trirutile LiNbWO6; r²SCAN; calculated band gap 2.87 eV
SiB2O5 [Cc]; r²SCAN; density 1.26 g/cm³; energy above competing phases 84 meV/atom; cohesive energy 6.55 eV/atom
Na4AuGa [I4/mcm]; r2SCAN+rVV10; net moment 0.00 μB/atom
LiScTi2O6 [Pmc21]; r²SCAN; net moment 0.00 μB/atom
CoMnP2O7 [C2]; r²SCAN; largest atomic moment 4.21 μB; magnetisation 0.00 T; lead of parallel spins over the best other order -5 meV per magnetic atom
TaVC2 [P63/mmc]; r²SCAN; density 10.57 g/cm³; energy above competing phases 76 meV/atom; cohesive energy 7.54 eV/atom; states at Fermi level 0.20 per eV per atom
NaBa2AsTe [P4/nmm]; r2SCAN+rVV10; energy above competing phases 58 meV/atom
sodium manganese gold oxide Na3Mn2AuO6 [C2/m]; r2SCAN+U+rVV10; largest atomic moment 3.29 μB; magnetisation 0.00 T; lead of parallel spins over the best other order -46 meV per magnetic atom
lutetium iridium boride Lu3Ir7B2 [R-3m], no spin; GGA-PBE; energy of formation -0.71 eV/atom
Li3Pd2Tl [P-62m]; r²SCAN; density 7.74 g/cm³; energy above competing phases 61 meV/atom; states at Fermi level 0.34 per eV per atom
CaBeF4 [I41/a]; PBEsol, Reuss's bound at 300 K; Reuss bulk modulus at 300 K by PBEsol 81 GPa
SrCa2N2 [P-3m1]; AFQMC on cohesion (with the RPA's size correction); cohesive energy by AFQMC 3.70 eV per atom; share of the cohesive energy that comes from correlation 53 %